Calculated properties

Q: What does r2SCAN with spin–orbit coupling give for Ba$_2$HfS$_5$Zn (Cmc2$_1$) (remark: The undoped crystal's own electrons and holes change the coefficient by 10 μV/K or more up to 10¹⁸ per cm³ at 900 K, and the second set's often at heavier doping and lower temperature too. Those values hang on the gap, and on giving electrons and holes the same relaxation time. r2SCAN usually makes a gap too narrow. HSE06 gives these bands a gap of 1.90 eV)?
A: The undoped Seebeck coefficient with scattering by density of states (600 K) is -982 μV/K.